Computed values

| crystal | symmetry | case | method | remark | surface energy per unit area [J/m^2] |
|---|---|---|---|---|---|
| zinc blende scandium nitride(110) surface | F-43m | 8.6 Å thick layer | GGA-PBE | doubtful: it includes the strain energy of another functional's geometry | 1.54 |